Computed values

## the reaction SiHF2* → SiF2* + H* on Si/Ti-terminated C54-TiSi2(131) (axes a < b < c)
harmonic transition-state theory on RPBE//rev-vdW-DF2 results
log10 of the forward rate constant in s⁻¹ (200 °C): 7.6
log10 of the forward rate constant in s⁻¹ (300 °C): 8.7
log10 of the forward rate constant in s⁻¹ (400 °C): 9.4
log10 of the backward rate constant in s⁻¹ (300 °C, per site at unit coverages): 9.5

## the reaction CNC(CH2)NC* → CH2CNC* + CN* on Ru(0001) precovered with 9.8 O per nm², 1.02 nm² cell
harmonic transition-state theory on RPBE//rev-vdW-DF2 results
log10 of the forward rate constant in s⁻¹ (200 °C): -6.3
log10 of the forward rate constant in s⁻¹ (300 °C): -2.9
log10 of the forward rate constant in s⁻¹ (400 °C): -0.5
log10 of the backward rate constant in s⁻¹ (300 °C, per site at unit coverages): 13.1

## Rh(CH2CHCH2)3(a) → Rh(CH2CHCH2)2(CH2CHCH)(a) + H(a) on the Rh(111) facet
harmonic transition-state theory on RPBE//rev-vdW-DF2 results
remark: it probably has a faster way to split; the reactant is unbound in this method, so this means little
log10 of the forward rate constant in s⁻¹ (200 °C): 5.6
log10 of the forward rate constant in s⁻¹ (300 °C): 6.9
log10 of the forward rate constant in s⁻¹ (400 °C): 7.8

## breakdown of CHNH2 already adsorbed on molybdenum (110) into NH2* and CH*
harmonic transition-state theory on rev-vdW-DF2 results
remark: this method missed its lab check on barriers
log10 of the forward rate constant in s⁻¹ (200 °C): 7.4
log10 of the forward rate constant in s⁻¹ (300 °C): 8.5
log10 of the forward rate constant in s⁻¹ (400 °C): 9.3
log10 of the backward rate constant in s⁻¹ (300 °C, per site at unit coverages): -4.1

## dissociation of adsorbed (CH3)3CN into CH3C(CH2)(CH3)N* and H* on Si-terminated t-WSi2(112) (tetragonal)
harmonic transition-state theory on RPBE//rev-vdW-DF2 results
log10 of the forward rate constant in s⁻¹ (200 °C): -3.1
log10 of the forward rate constant in s⁻¹ (300 °C): -0.3
log10 of the forward rate constant in s⁻¹ (400 °C): 1.7
log10 of the backward rate constant in s⁻¹ (300 °C, per site at unit coverages): -5.1

## the reaction chain-C6* → CCCC* + C2* on Ni/Si-terminated NiSi(111), chain-C6: a chain of bare carbon atoms
harmonic transition-state theory on r2SCAN+rVV10//rev-vdW-DF2 results
remark: the same calculation in rev-vdW-DF2 missed its lab check on barriers; the surface itself rearranges; the saddle has no imaginary mode on a rigid slab; the barrier may be too low, as DFT didn't follow the whole path
log10 of the forward rate constant in s⁻¹ (200 °C): -1.0
log10 of the forward rate constant in s⁻¹ (300 °C): 1.6
log10 of the forward rate constant in s⁻¹ (400 °C): 3.4

## breakdown of HCOOH already adsorbed on cobalt (0001) into HCO* and OH*
harmonic transition-state theory on rev-vdW-DF2 results
remark: this method missed its lab check on barriers; the barrier may be far too high, as the path may not begin at the reactant's lowest pose
log10 of the forward rate constant in s⁻¹ (200 °C): 5.7
log10 of the forward rate constant in s⁻¹ (300 °C): 6.8
log10 of the forward rate constant in s⁻¹ (400 °C): 7.6
log10 of the backward rate constant in s⁻¹ (300 °C, per site at unit coverages): 3.6
log10 of the reaction probability per collision from the gas (300 °C): -4.1

## Al(CH3CH(CH2)CH3)2* + TiBr4* → Al(CH3CH(CH2)CH3)2Br* + TiBr3* on the Al-terminated γ-TiAl(110) surface
harmonic transition-state theory on rev-vdW-DF2 results
remark: this method missed its lab check on barriers; the program warned about an electronic state; close to its periodic image, so may depend on the cell's size; a lower minimum lies just before the saddle
log10 of the forward rate constant in s⁻¹ (200 °C, per site at unit coverages): 9.9
log10 of the forward rate constant in s⁻¹ (300 °C, per site at unit coverages): 10.4
log10 of the forward rate constant in s⁻¹ (400 °C, per site at unit coverages): 10.7

## dissociation of adsorbed Ir(CH2CHCH2) into Ir* and CH2CHCH2* on Ir(111)
harmonic transition-state theory on rev-vdW-DF2 results
remark: this method missed its lab check on barriers
log10 of the forward rate constant in s⁻¹ (200 °C): 1.1
log10 of the forward rate constant in s⁻¹ (300 °C): 3.0
log10 of the forward rate constant in s⁻¹ (400 °C): 4.3
log10 of the backward rate constant in s⁻¹ (300 °C, per site at unit coverages): 8.3

## the reaction SiH2N(CH3)2* → N(CH3)2* + SiH2* on Ni-terminated δ-Ni2Si(100) (axes b < a < c)
harmonic transition-state theory on RPBE//rev-vdW-DF2 results
log10 of the forward rate constant in s⁻¹ (200 °C): -3.2
log10 of the forward rate constant in s⁻¹ (300 °C): -0.5
log10 of the forward rate constant in s⁻¹ (400 °C): 1.5
log10 of the backward rate constant in s⁻¹ (300 °C, per site at unit coverages): 6.8

## the reaction HCl* → Cl* + H* on Al-terminated Al3Ti(110)
harmonic transition-state theory on rev-vdW-DF2 results
remark: this method missed its lab check on barriers
log10 of the forward rate constant in s⁻¹ (200 °C): 11.0
log10 of the forward rate constant in s⁻¹ (300 °C): 11.2
log10 of the forward rate constant in s⁻¹ (400 °C): 11.3
log10 of the backward rate constant in s⁻¹ (300 °C, per site at unit coverages): 1.1
log10 of the reaction probability per collision from the gas (300 °C): -0.6

## the reaction CH3CH* → CH3C* + H* on Cu(111)
harmonic transition-state theory on RPBE//rev-vdW-DF2 results
log10 of the forward rate constant in s⁻¹ (200 °C): 5.6
log10 of the forward rate constant in s⁻¹ (300 °C): 6.9
log10 of the forward rate constant in s⁻¹ (400 °C): 7.8
log10 of the backward rate constant in s⁻¹ (300 °C, per site at unit coverages): 7.6

## splitting of a C6 chain into 2 CCC units (all species adsorbed) on the silicon-terminated (111) face of CoSi2, chain-C6: a chain of bare carbon atoms
harmonic transition-state theory on optB88-vdW//rev-vdW-DF2 results
remark: the same calculation in rev-vdW-DF2 missed its lab check on barriers; the surface itself rearranges; a much lower path may exist
log10 of the forward rate constant in s⁻¹ (200 °C): -7.6
log10 of the forward rate constant in s⁻¹ (300 °C): -3.8
log10 of the forward rate constant in s⁻¹ (400 °C): -1.1
log10 of the backward rate constant in s⁻¹ (300 °C, per site at unit coverages): 6.3

## CHOH* → CH* + OH* on Al/Ir-terminated IrAl(110)
harmonic transition-state theory on optB88-vdW//rev-vdW-DF2 results
remark: the same calculation in rev-vdW-DF2 missed its lab check on barriers
log10 of the forward rate constant in s⁻¹ (200 °C): 9.0
log10 of the forward rate constant in s⁻¹ (300 °C): 9.7
log10 of the forward rate constant in s⁻¹ (400 °C): 10.2
log10 of the backward rate constant in s⁻¹ (300 °C, per site at unit coverages): 7.0

## CH2* → CH* + H* on N/Ti-terminated TiN(100)
harmonic transition-state theory on rev-vdW-DF2 results
remark: this method missed its lab check on barriers
log10 of the forward rate constant in s⁻¹ (200 °C): 2.9
log10 of the forward rate constant in s⁻¹ (300 °C): 4.6
log10 of the forward rate constant in s⁻¹ (400 °C): 5.8
log10 of the backward rate constant in s⁻¹ (300 °C, per site at unit coverages): 10.2

## CHNH* → HCN* + H* on Al/Rh-terminated RhAl(110)
harmonic transition-state theory on RPBE//rev-vdW-DF2 results
remark: further bonds break past the saddle
log10 of the forward rate constant in s⁻¹ (200 °C): 2.0
log10 of the forward rate constant in s⁻¹ (300 °C): 4.2
log10 of the forward rate constant in s⁻¹ (400 °C): 5.7
log10 of the backward rate constant in s⁻¹ (300 °C, per site at unit coverages): 4.2